Within LAK on r2SCAN geometries, a Zn atom (bonded to 4 O; 3.34 Å from the defect) at an O vacancy holding one H (charge +1; as H on metal; the missing O was bonded to 2 In, 1 Ga and 1 Zn; nearest metals Ga at 2.0 Å, In at 2.3 Å, Zn at 2.3 Å, In at 2.4 Å and Zn at 3.3 Å) in a-InGaZnO4 (remark: such values missed their lab check; a learned potential made the glass) is found to have a ⁶⁷Zn quadrupole coupling C_Q (eQV_zz/h) of -23.8 MHz.